crystal	symmetry	case	functional	result	experimental value
Ge3SeTe2	P3m1	-	PBEsol	frequency of the lowest Γ-point optical mode (negative values denote imaginary frequencies) 64.68 1/cm	-
AgAl2Te4	P-42m	-	PBEsol	atomic volume 30.5 Å^3/atom	-
ordered In0.75Ga0.25Sn	Cmmm	-	PBEsol	ΔE_f 0.01 eV per atom	-
PbSiN2	I-42d	-	PBEsol+D3(BJ)	ΔE_f -0.66 eV per atom	-
ZrTi2N3	I4/mmm	-2.25% strain along [110], no Poisson relaxation	HSE06	calculated band gap 0.00 eV	-
Na2LiWO3H3	R3	-	PET-OMAD-S (machine-learned potential)	bulk modulus K 36 GPa	-
Kr	Im-3m	-	WC	electron effective mass 0.54 m_e	Kr (solid, Fm-3m): electron mass 0.5 m_e (from Wannier series of methyl iodide impurity, impurity absorption spectra)
CSi5	C222	biaxial ε_∥ = +1.5%, (010) plane	MS0	E(ε) − E(0) 5.487 meV atom⁻¹; mean in-plane normal stress in the tension-positive convention 3.541 GPa	-
Ti5Ru4Al	P4/mmm	-	r²SCAN	ΔE_f -0.74 eV per atom	-
LiCd2GaTe4	I-4	-	PBEsol	ΔE_f -0.47 eV per atom	-
PtPd2Zn6	C2/m	-2.25% (001) biaxial strain, out-of-plane dimension fixed	r²SCAN	mean nearest-neighbor separation 2.546 angstrom; minimum distance from Pd to its nearest neighbors 2.524 angstrom; longest Pd–neighbour distance in the first coordination sphere 2.824 angstrom	-
HfNi2Sb	Fm-3m	-	PBEsol	density 11.55 g/cm3; mean nearest-neighbor separation 2.692 angstrom; a-axis lattice constant 6.216 angstrom; mean bond length between the Hf site and its 8 nearest neighbours 2.692 angstrom	-